near-interface oxygen vacancy in a-SiO2/a-InGaZnO4 (within non-crystalline InGaZnO4, 2.2 Å from interface no. 2) was studied in HISS (remark: one site in one model; one charge is only metastable; the glass itself may hold the carrier; the defect moves or rebonds away from this site; an unsure charge correction; a lower structure may be missing; the same calculation in HSE06 missed its lab check), where its transition level above valence band of amorphous InGaZnO4 (+2/+1) equals 3.99 eV.